r²SCAN run on RbNa2TaSe4 (space group I-42m, No. 121) finished: harmonic average of the effective mass of holes over crystal directions = 1.125 m₀
PBEsol run on Mg3Cd3Se5Te (space group P3m1, No. 156) finished: harmonic average of the effective mass of holes over crystal directions = 0.301 m₀, shear modulus (VRH average) = 14.26 GPa, E_VRH = 38.85 GPa, c11 = 67.93 GPa, c12 = 40.16 GPa
r2SCAN+D4 run on AgIO3 (space group R3m, No. 160) finished: harmonic average of the effective mass of holes over crystal directions = 0.495 m₀
PBEsol run on ScIn3BN5 (space group R3m) finished: harmonic average of the effective mass of holes over crystal directions = 0.455 m₀
HSE06 run on Sn2GeSi5 (space group Pmm2) finished: harmonic average of the effective mass of holes over crystal directions = 0.161 m₀, shear modulus (VRH average) = 52.44 GPa, E_VRH = 128.2 GPa, isotropic Poisson ratio (VRH) = 0.223, hardness (Vickers, empirical estimate) = 7.918 GPa, polycrystalline P-wave velocity = 6.101 km s⁻¹
r2SCAN+SOC run on Na2InAlSe2S2 (space group C2, No. 5) finished: harmonic average of the effective mass of holes over crystal directions = 0.700 m₀, formation energy referenced to the I-4 phases of Na2InAlSe4 and Na2InAlS4 = 2.438 meV/atom
LDA run on InGaAlAs3 (space group C2221) finished: harmonic average of the effective mass of holes over crystal directions = 0.106 m₀
GAM run on RbScGeCl6 (space group P312, No. 149) (remark: doubtful) finished: harmonic average of the effective mass of holes over crystal directions = 5.374 m₀
r²SCAN run on BaSn2O3 (space group Imma) finished: harmonic average of the effective mass of holes over crystal directions = 0.387 m₀
TM run on RbCsY2Se4 (space group P-6m2) finished: harmonic average of the effective mass of holes over crystal directions = 0.591 m₀
LDA run on Mg2PbHgTe4 (space group P3m1, No. 156) (remark: doubtful) finished: harmonic average of the effective mass of holes over crystal directions = 0.727 m₀
r²SCAN run on Hg2Mg4S3Se3 (space group P3m1, No. 156) finished: harmonic average of the effective mass of holes over crystal directions = 0.413 m₀
optB86b-vdW run on YScIn2N4 (space group P2/m, No. 10) (remark: doubtful) finished: harmonic average of the effective mass of holes over crystal directions = 0.429 m₀
LDA run on GaB4P4Sb (space group I-4, No. 82) finished: harmonic average of the effective mass of holes over crystal directions = 0.365 m₀
r2SCAN+D4 run on Mg4ZnSe5 (space group R3m) finished: harmonic average of the effective mass of holes over crystal directions = 0.531 m₀
PBEsol run on Na2CaCl4 (space group Cmmm, No. 65) finished: harmonic average of the effective mass of holes over crystal directions = 2.310 m₀, shear modulus (VRH average) = 10.10 GPa, E_VRH = 25.07 GPa, isotropic Poisson ratio (VRH) = 0.241, polycrystalline P-wave velocity = 3.765 km s⁻¹